α-cristobalite SiO2(101) with 4.9 Q³ silanols/nm², surface O atom (bonded to Si, and to Fe of the adsorbate; 0.4 Å below the adsorbate-free surface's top heavy atom) beside the adsorbed product of the step O-Fe(C5H5)* + H2S → O-Fe(SH)* + CpH (earlier: FeCp2 binds at O-H and loses Cp as CpH), coverage 0.61 per nm² by PBEsol ΔSCF on r²SCAN+rVV10 geometries (remark: its lab check passed, but had no case like this; the product may have lower forms) -> core-level O 1s binding energy (from the vacuum level of the adsorbate-free surface, calibrated to one measured line) 536.67 eV, core-level O 1s binding-energy shift (relative to the substrate's own line) -1.27 eV
hydroxyl-covered wurtzite-type ZnO(0001) bearing 5.6 bridge-bonded OH groups per square nanometer, surface O atom (bonded to Zn, and to Sn of the adsorbate; 0.7 Å above the adsorbate-free surface's top heavy atom) beside the adsorbed product of the step O-H* + Sn(tBu)(NMe2)3 → O-Sn(tBu)(NMe2)2* + HNMe2, coverage 0.92 per nm² by PBEsol ΔSCF on r²SCAN+rVV10 geometries (remark: its lab check passed, but had no case like this; the slab has an unscreened polarization field; the slab's own field lowers the top's lines by roughly 0.2 eV against the substrate's; the product may have lower forms) -> core-level O 1s binding energy (from the vacuum level of the adsorbate-free surface, calibrated to one measured line) 532.29 eV, core-level O 1s binding-energy shift (relative to the substrate's own line) -1.24 eV
hydroxylated (001) face of monoclinic-phase HfO2 bearing 7.6 bridging OH groups per square nanometer, O atom (bonded to Ru, and to Hf of the surface) of intact adsorbed RuO4, coverage 0.95 per nm² by HSE06 ΔSCF on r²SCAN+rVV10 geometries (remark: its lab check passed, but had no case like this; less sure, as electrons probably drifted into a level that the hole pulls down) -> core-level O 1s binding energy (from the vacuum level of the adsorbate-free surface, calibrated to one measured line) 537.21 eV, core-level O 1s binding-energy shift (relative to the substrate's own line) 1.90 eV
a-Ta2O5 (4.7 OH/nm²), surface O atom (bonded to H and Ta, and to Ti of the adsorbate; donating an H bond to O; 1.2 Å below the adsorbate-free surface's top heavy atom) beside the adsorbed product of the step O-H* + TiCl4 → O-TiCl3* + HCl, coverage 0.79 per nm² by r²SCAN ΔSCF on r²SCAN+rVV10 geometries (remark: its lab check passed, but had no case like this; one small patch, and a learned potential made the glass; the surface is metastable, as it has a lower form; the product may have lower forms) -> core-level O 1s binding energy (from the vacuum level of the adsorbate-free surface, calibrated to one measured line) 536.11 eV, core-level O 1s binding-energy shift (relative to the substrate's own line) 0.88 eV, initial-state part of the O 1s shift (relative to the substrate's own line) 0.23 eV, final-state (screening) part of the O 1s shift (relative to the substrate's own line) 0.65 eV